r2SCAN meta-GGA predicts that Ni8Ir2Zn (space group C2/m) has an electric field gradient (EFG) V_zz at zinc nuclei of -0.80 ×10²¹ V/m², a (V_xx − V_yy)/V_zz at the Zn site of 0.22, an absolute value of eQV_zz/h at the zinc nucleus of 2.35 MHz and a highest pure quadrupole resonance frequency of zinc of 0.698 MHz.
r²SCAN+rVV10 predicts that hexagonal RbYSeS (space group #186) has an electric field gradient (EFG) V_zz at selenium nuclei of 0.58 ×10²¹ V/m², a (V_xx − V_yy)/V_zz at the Se site of 0.00, an electric field gradient (EFG) V_zz at sulfur nuclei of -0.50 ×10²¹ V/m², a (V_xx − V_yy)/V_zz at the S site of 0.00, an absolute value of eQV_zz/h at the sulfur nucleus of 0.846 MHz and a highest pure quadrupole resonance frequency of sulfur of 0.423 MHz.
r²SCAN+rVV10 predicts that hexagonal FrNpSe₂ (space group #194) has an electric field gradient (EFG) V_zz at francium nuclei of -35.4 ×10²¹ V/m², a (V_xx − V_yy)/V_zz at the Fr site of 0.03, an electric field gradient (EFG) V_zz at selenium nuclei of -0.57 ×10²¹ V/m² and a (V_xx − V_yy)/V_zz at the Se site of 0.67.
r2SCAN meta-GGA gives Mg2Pd8P (space group P4/mmm) an electric field gradient (EFG) V_zz at magnesium nuclei of 0.05 ×10²¹ V/m², a (V_xx − V_yy)/V_zz at the Mg site of 0.00, an absolute value of eQV_zz/h at the magnesium nucleus of 0.259 MHz, a highest pure quadrupole resonance frequency of magnesium of 0.078 MHz, an electric field gradient (EFG) V_zz at phosphorus nuclei of 0.69 ×10²¹ V/m² and a (V_xx − V_yy)/V_zz at the P site of 0.00.
r²SCAN+U gives monoclinic PuO₂(SO₄) (plutonyl sulfate) (space group #14) an electric field gradient (EFG) V_zz at sulfur nuclei of -0.80 ×10²¹ V/m², a (V_xx − V_yy)/V_zz at the S site of 0.60, an absolute value of eQV_zz/h at the sulfur nucleus of 1.34 MHz and a highest pure quadrupole resonance frequency of sulfur of 0.708 MHz.
r²SCAN+rVV10 gives K2ZrBr2Cl4 (space group C2/m) an electric field gradient (EFG) V_zz at chlorine nuclei of 4.07 ×10²¹ V/m², a (V_xx − V_yy)/V_zz at the Cl site of 0.05, an absolute value of eQV_zz/h at the chlorine nucleus of 8.03 MHz and a highest pure quadrupole resonance frequency of chlorine of 4.02 MHz.
r2SCAN meta-GGA gives tetragonal Fr₃RhF₇ (space group #127) an electric field gradient (EFG) V_zz at rhodium nuclei of -24.1 ×10²¹ V/m² and a (V_xx − V_yy)/V_zz at the Rh site of 0.02.
r²SCAN+rVV10 gives tetragonal SrAu₂S₂ (space group #141) an electric field gradient (EFG) V_zz at strontium nuclei of 0.41 ×10²¹ V/m², a (V_xx − V_yy)/V_zz at the Sr site of 0.00, an absolute value of eQV_zz/h at the strontium nucleus of 3.05 MHz, a highest pure quadrupole resonance frequency of strontium of 0.508 MHz, an electric field gradient (EFG) V_zz at sulfur nuclei of -8.56 ×10²¹ V/m² and a (V_xx − V_yy)/V_zz at the S site of 0.15.